- RbF(100) (Fm-3m) grown on PbTiO3(100) (P4mm): r²SCAN+rVV10 ideal work of separation (W_sep) 1.69 J/m^2, shortest distance across the interface 2.07 Å, interface dipole potential -2.40 eV
- Li3Sb(110) (Fm-3m) grown on BN(110) (F-43m): r²SCAN+rVV10 ideal work of separation (W_sep) 0.752 J/m^2, shortest distance across the interface 2.03 Å, interface dipole potential -0.779 eV
- tetragonal RhLaSiO (No. 129): r2SCAN calculated density 6.55 g/cm3, ΔE vs. competing phases 18 meV/atom, E_coh per atom 6.36 eV atom⁻¹, electronic density of states at the Fermi level N(EF) 0.32 per eV per atom
- NbSe2(0001) (P63/mmc) grown on Sb(0001) (R-3m), coincidence cell 2: r²SCAN+rVV10 ideal work of separation (W_sep) 0.454 J/m^2, shortest distance across the interface 3.22 Å, Φ(NbSe2) − Φ(Sb) 1.40 eV
- TaO2(100) (P42/mnm) grown on MoO2(101) (P42/mnm): r²SCAN+rVV10 ideal work of separation (W_sep) 3.44 J/m^2, shortest distance across the interface 1.97 Å
- K contact to BP(001): r²SCAN with HSE06 band edges (remark: this method failed a lab check: a barrier's change between two contacts on one III–V crystal; this method failed a lab check: a barrier's change between two nitrides or other such compounds on Si or Ge) n-type Schottky barrier height 1.60 eV, p-type Schottky barrier height 0.345 eV
- NbPd3(001) (I4/mmm) on CaTiO3(010) (Pnma): r²SCAN+rVV10 with HSE06 band edges (remark: this method failed a lab check: a barrier's change between two metals on one substrate) n-type Schottky barrier height 0.245 eV, p-type Schottky barrier height 3.68 eV
- RbF(100) (Fm-3m) grown on Sr3Ti2O7(001) (I4/mmm): r²SCAN+rVV10 ideal work of separation (W_sep) 0.908 J/m^2, shortest distance across the interface 2.60 Å, interface dipole potential -1.26 eV
- Pa-3 CuS2(110) on P42/mnm SnO2(100): r²SCAN+rVV10 with HSE06 band edges (remark: this method failed a lab check: a barrier's change between two metals on one substrate) n-type Schottky barrier height -0.127 eV, p-type Schottky barrier height 2.98 eV
- β-(In0.125Ga0.875)2O3/β-Al0.5In0.25Ga1.25O3, pseudomorphic on β-Al0.5In0.25Ga1.25O3(001): a dielectric-dependent hybrid+SOC conduction band lineup (β-Al0.5In0.25Ga1.25O3 measured from β-(In0.125Ga0.875)2O3) 0.329 eV, calculated band gap of β-(In0.125Ga0.875)2O3 4.83 eV, calculated band gap of β-Al0.5In0.25Ga1.25O3 5.11 eV
- orthorhombic MnZn2O3 (No. 36): HSE06 calculated Eg 2.0 eV
- CuCl(110) (F-43m)/Bi2SiO5(100) (Cmc21) heterostructure, coincidence cell 2: r²SCAN+rVV10 with HSE06 band edges valence band lineup (CuCl measured from Bi2SiO5) 2.53 eV, conduction band lineup (CuCl measured from Bi2SiO5) 1.16 eV
- CdF2(111) (Fm-3m) grown on Ta2O5(111) (C2/c): r²SCAN+rVV10 ideal work of separation (W_sep) 1.18 J/m^2, shortest distance across the interface 2.04 Å, interface dipole potential -0.218 eV
- trigonal Co2Y3Te2 (No. 164): r²SCAN+rVV10 (remark: the magnetic order is undecided) total magnetic moment per atom 0.4 Bohr magnetons per atom
- P63/m Si3N4(10-10) on F-43m BAs(110): r²SCAN+rVV10 ideal work of separation (W_sep) 1.49 J/m^2, shortest distance across the interface 1.42 Å, interface dipole potential 0.143 eV
- P-3m1 La2O3(0001) on P-3m1 La2O2Se(0001): r²SCAN+rVV10 ideal work of separation (W_sep) 2.19 J/m^2, shortest distance across the interface 2.38 Å, interface dipole potential -0.311 eV